Calculated properties

Calculations on a PdAg5Sn2(11-20) slab (space group #156) (film thickness 7.7 Å) with DFT-HSE06 (remark: doubtful: it includes the strain energy of another functional's geometry) yield a surface formation energy of 0.61 J/m2.

Calculations on a NiAl(11-20) slab (space group #156) (film thickness 8.2 Å) with DFT (LDA) (remark: doubtful: it includes the strain energy of another functional's geometry) yield a surface formation energy of 1.82 J/m2.

Calculations on a LaTl5S4(100) slab (space group #12) (film thickness 16.6 Å) with HISS (remark: doubtful: it includes the strain energy of another functional's geometry) yield a surface formation energy of 0.06 J/m2.

Calculations on a Pb2CdSeTe2(010) slab (space group #44) (film thickness 12.4 Å) with MS-PBEl (remark: doubtful: it includes the strain energy of another functional's geometry) yield a surface formation energy of 0.08 J/m2.

With optB88-vdW, we obtain for an Au5Cu(10-10) slab (space group #189) (film thickness 4.2 Å) (remark: doubtful: it includes the strain energy of another functional's geometry) a surface formation energy of 1.23 J/m2.

Calculations on a SnGe7C2(100) slab (space group #119) (film thickness 5.6 Å) with DFT-HSE06 (remark: doubtful: it includes the strain energy of another functional's geometry) yield a surface formation energy of 0.86 J/m2.

Calculations on a VCrMnGe(110) slab (space group #216) (film thickness 8.1 Å) with MACE-MPA-0 (machine-learned potential) yield a surface formation energy of 1.92 J/m2.

Calculations on the (100) surface of Fe2Ge (space group I4/mmm) (7.6 Å film) with r2SCAN+rVV10 (remark: doubtful: it includes the strain energy of another functional's geometry) yield a surface formation energy of 1.95 J/m2.